compound	space group	functional	constrained-RPA Hund's rule coupling in the frontier d manifold [eV]	energy needed to transfer an electron from one ion to another, normalized by its orbitals' broadening from hopping	correlation strength U/W of the frontier d bands from constrained RPA	partially screened Coulomb interaction U of the frontier d bands (cRPA) [eV]
Na2NbSe3	P63/mcm	constrained RPA (on r2SCAN's bands without spin)	0.24	0.82	1.32	1.8
AcRuO3	Pm-3m	constrained RPA (on r2SCAN's bands without spin)	0.30	0.70	0.89	2.9
NbSiSe3	R-3	constrained RPA (on r2SCAN's bands without spin)	0.24	0.65	0.81	1.9
Sr3Er2Ru12O36	R-3m	constrained RPA (on r2SCAN's bands without spin)	0.26	1.31	1.20	2.9
CaMoO3	Pnma	constrained RPA (on r2SCAN's bands without spin)	0.30	0.81	0.96	3.1
cubic perovskite BaVO3	-	constrained RPA (on r2SCAN's bands without spin)	0.42	0.99	1.43	3.3